Computed values

[LDA] Al₀.₇₅Sc₀.₂₅N (wurtzite), La content 8.33% of cation sites, (0001) film, -2% biaxial strain, one Al₃₂Sc₁₂La₄N₄₈ SQS, lowest-barrier unconstrained switching path found, 48 f.u. (remark: not checked against measurements): switching barrier = 60.7 meV per formula unit
[PBEsol ΔSCF on r2SCAN+rVV10 geometries] clean monoclinic HfO₂(001) surface, N atom (bonded to 2 H and C, and to Hf of the surface; donating an H bond to O) of intact adsorbed aniline, at a coverage of 0.95/nm² (remark: its lab check passed, but had no case like this; the surface is metastable, as it has a lower form): core-level N 1s binding energy (from the vacuum level of the adsorbate-free surface, calibrated to one measured line) = 405.73 eV
[transition-state theory on r2SCAN+rVV10] bare Ru(0001), reaction [C2H5O]* + MoO2Cl2 → Cl* + [C2H5O]MoO2Cl* at a full inhibitor layer of ethanol (bound by EtOH → C2H5O* + ½ H2; 5.7 per nm²), less one molecule per cell,, 1.57 nm² cell, gas at 10 Pa (remark: not checked against measurements; the adsorbed precursor is ionized, so this holds only at about one per cell; the product can fall back, so it assumes a further step that takes 1 s; with estimated vibrations): log10 of the net rate per site in s⁻¹, ignoring competing reactions (250 °C) = 4.2, log10 of the net rate per site in s⁻¹, ignoring competing reactions (400 °C) = 4.1, log10 of the net rate per site in s⁻¹, ignoring competing reactions (550 °C) = 1.6
[HSE06 ΔSCF on r2SCAN+rVV10 geometries] NH₂/H-terminated AlN(101̄0) (one NH₂ on each top-layer Al, one H on each top-layer N), surface N atom (bonded to 3 Al, and to Al of the adsorbate; 1.7 Å below the adsorbate-free surface's top heavy atom) beside the adsorbed product of the step N-AlMe(OiPr)* + NH3 → N-Al(NH2)(OiPr)* + CH4 (earlier: AlMe2(OiPr) monomer binds at N-H and loses Me as CH4), at a coverage of 1.08/nm² (remark: its lab check passed, but had no case like this; the product may have lower forms): core-level N 1s binding energy (from the vacuum level of the adsorbate-free surface, calibrated to one measured line) = 401.06 eV, core-level N 1s binding-energy shift (relative to the substrate's own line) = 0.12 eV
[RPBE//r2SCAN+rVV10] Ge(111)-2×2 adatom surface, otherwise clean, reaction Cl* + H* → HCl(g) (recombinative desorption) at an adatom and the nearest rest atom (Ge-Cl and Ge-H), 1.66 nm² surface cell (remark: not checked against measurements): reaction energy (to the separated products) = 0.98 eV, reaction energy (to the adsorbed products, before desorption) = 0.94 eV, desorption energy of the gaseous product = 0.04 eV
[HSE06 on r2SCAN geometries] amorphous multicomponent oxide with In, Ga and Zn cations in a mole ratio of 1:1:2, H atom (neighbours Zn at 1.78 Å (which has 5 O); nearest O at 2.14 and 2.38 Å) with the most spin in its sphere at interstitial H (charge 0; as H on metal; nearest metals Zn at 1.8 Å, Ga at 2.7 Å, Zn at 2.9 Å, In at 2.9 Å and In at 3.2 Å) (remark: a learned potential made the glass; the structure isn't a minimum in HSE06; this form is never the stable one in HSE06): net s spin on the atom (in its PAW sphere) = 0.297 electrons
[LAK on r2SCAN geometries] low-density amorphous InGaZnO₄ (5.24 g/cm³), O atom (bonded to 3 In and 1 Zn; 3.21 Å from the defect) at an O vacancy (charge 0; the missing O was bonded to 2 In and 1 Zn; nearest metals In at 1.6 Å, In at 1.7 Å, Zn at 2.2 Å, Ga at 3.2 Å and Zn at 3.3 Å) (remark: such values missed their lab check; a learned potential made the glass): quadrupole coupling C_Q of ¹⁷O = 2.02 MHz
[PBE0-D3(BJ)//ωB97X-D3(BJ)] gas-phase dissociative ionization e⁻ + InMe2Cl → InMeCl + CH3⁺ + 2 e⁻ (remark: not checked against measurements): thermochemical threshold energy at 0 K = 12.55 eV
[r2SCAN+rVV10] cubic-derived (Fm-3m) ZrO₂ (100) film with 6 layers of metal ions and vacuum on both sides, adsorbates: none, symmetry: constrained (remark: not checked against measurements; keeps its phase only while its symmetry is held): spacing between cation layers 1 and 2 (counted from the surface, mean of both faces) = 2.468 Å, spacing between cation layers 2 and 3 (counted from the surface, mean of both faces) = 2.566 Å, spacing between cation layers 3 and 4 (counted from the surface, mean of both faces) = 2.533 Å
[RPBE//rev-vdW-DF2] reaction cyclo[C(CF3)CHC(CF3)OSiO]* → SiOC(CF3)(CHC(CF3)(O))* on Ir(211) (remark: not checked against measurements): reaction energy (each species adsorbed separately) = 0.08 eV
[r2SCAN+rVV10] wurtzite-structured Al₀.₇₅Sc₀.₂₅N(0001) thin film with zirconium (0001) top and bottom electrodes shorted together, thickness: 8 cation planes, alloy ordering: zigzag chains of the minority cation, electrodes: hcp Zr strained to the film, domain state: single (remark: not checked against measurements; an interface reacted): out-of-plane polarization in the film's middle as a share of the bulk's = 103 %
[RPBE] single Cu adatom on a pseudomorphic two-layer Ni film on Cu(111) (remark: the same calculation in r2SCAN+rVV10 missed its lab check on metal adatoms; the added element's arrangement is assumed): adsorption energy from the free atom (negative if bound) = -2.551 eV
[ωB97M-V//ωB97X-D3(BJ)] the gas-phase abstraction Ru(EtCp)2 + H → Ru(cyclo[C(CH2CH2)CHCHCHCH])(EtCp) + H2 (remark: this method missed its lab check on activation energies): activation enthalpy at 298 K (from separated reactants, doublet path) = 35.4 kJ/mol
[TASK] near-interface V_Si in the Si(001)/SiO₂ system, interface model 3, 3.4 Å deep in Si, measured from interface 1 (remark: one site in one model; shallow levels aren't counted; a nearby site is lower; a lower state of another sort isn't counted; includes a wider rearrangement of the stack): stable charge with the Fermi level at the VBM of Si = 0.00 e, stable charge with the Fermi level at the CBM of Si = -1 e
[transition-state theory on r2SCAN+rVV10] bare (110) face of tungsten, reaction HfCp(NMe2)3 → C11H22HfN3* + H* (by C-H scission; HfCp(NMe2)3 = (cyclopentadienyl)tris(dimethylamido)hafnium) at a full inhibitor layer of butyl(dimethylamino)dimethylsilane (bound by SiMe2(nBu)(NMe2) → SiC8H20N* + ½ H2; 2.0 per nm²), 1.48 nm² supercell, gas pressure 10 Pa (remark: not checked against measurements; with estimated vibrations): Arrhenius activation energy of the reaction from the adsorbed state (250 °C) = 1.44 eV, log10 of the prefactor of the reaction from the adsorbed state in s⁻¹ (250 °C) = 8.2, log10 of the rate constant of the reaction from the adsorbed state in s⁻¹ (250 °C) = -5.6, log10 of the reaction probability per collision (250 °C) = -16.3
[ωB97M-V//r2SCAN+rVV10] a-Si₃N₄ with 4.3 NH₂/nm² and 4.3 NH/nm², reaction C5HF6O2* + H2 → Hhfac + H* at a full inhibitor layer of hexafluoroacetylacetone (enol) (bound by Hhfac + NH2* → C5HO2F6* + NH3; 1.7 per nm²), 1.16 nm² supercell (remark: r2SCAN+rVV10 missed its lab check on layers' densities and losses; its edge-sharing tetrahedra may be unusually reactive; one patch of a glass that a learned potential made; the slab has a lower form): activation barrier (from the adsorbed state) = 2.29 eV, transition-state energy (relative to the separated reactants) = 2.22 eV, reaction energy (from the separated reactants to the adsorbed products) = 0.63 eV, reaction energy (from the separated reactants to the separated products) = 1.39 eV, desorption energy of the gaseous product = 0.76 eV
[r²SCAN] Ta2N (P-31m), Co migration by the vacancy mechanism, on Ta's site, paired with a vacancy of Ta, rich limits set by the pure elements or spontaneous vacancies, ignoring other compounds (remark: this method missed its lab check; a lower path may be missing; diffusion in real samples may be far faster): activation energy of diffusion with equilibrium vacancies (Ta-rich) = 5.43 eV, activation energy of diffusion with equilibrium vacancies (N-rich) = 3.89 eV
[r²SCAN] the asymmetric 22° grain boundary (-1 0 -5)/(1 0 2) in C54 TiSi2, with a the shortest axis and c the longest: excess volume per area = 0.18 Å, shortest Si-Si distance = 2.29 Å, shortest Si-Ti distance = 2.40 Å, shortest Ti-Ti distance = 2.85 Å
[ωB97M-V/SMD//B3LYP-D4] the aqueous cleavage of the Si-O bond of Si(OSiH3)(OH)2-OSiH3 (a cluster model of SiO2) by HF with HCl, 3 further explicit waters, etchant at 1 mol/L, its parts already together, associative path (remark: this method missed its lab check): Gibbs energy of the product complex relative to the separated reactants (25 °C) = 8.6 kJ/mol
[r2SCAN+rVV10] orthorhombic Pca2₁ Hf₀.₅Zr₀.₅O₂, single-domain (001) epitaxial film at -1% in-plane biaxial strain, single Hf₁₆Zr₁₆O₆₄ SQS, 1 ∥ long axis, 3 ∥ polarization defined relative to the fluorite phase (remark: not checked against measurements): piezoelectric constant d33,f of a clamped film (along its normal) = -2.98 pm/V
[PBE0-D3(BJ)/SMD//B3LYP-D4 with no outer waters] aqueous conversion of [VO2(H2O)4]⁺ (distorted octahedral, singlet) to [VO2(H2O)3]⁺ (trigonal bipyramidal, singlet), water gained or lost referenced to the liquid (remark: not checked against measurements): standard Gibbs energy change at 25 °C = -1.0 kJ/mol
[B2GP-PLYP-D3(BJ)//ωB97X-D3(BJ)] gaseous CuCl(C2H4), name: chloro(ethylene)copper (remark: not checked against measurements; the double hybrid and the other functionals disagree; an electronic state is unsure): adiabatic ionization energy = 10.47 eV
[RPBE//rev-vdW-DF2] Ni(iPr-amd)2 adsorbed on Al/Ni-terminated NiAl(110) precovered with 8.5 H per nm², 1.64 nm² cell, iPr-amd: N,N'-diisopropylacetamidinate (remark: the same calculation in rev-vdW-DF2 missed its lab check on clean surfaces; it binds differently on the clean surface): change in adsorption energy from the clean surface (positive if weaker) = 0.94 eV
[rev-vdW-DF2] reaction 2 NiCp2(g) + SiH3CH3(g) → Ni2Si(s) + 4 CpH(g) + 1/2 C2H4(g) (remark: this method missed its lab check, putting depositions too far uphill): electronic reaction energy = -2.72 eV, reaction free energy with each gas at 1 bar (200 °C) = -3.59 eV, reaction free energy with each gas at 1 bar (300 °C) = -3.80 eV, reaction free energy with each gas at 1 bar (400 °C) = -4.00 eV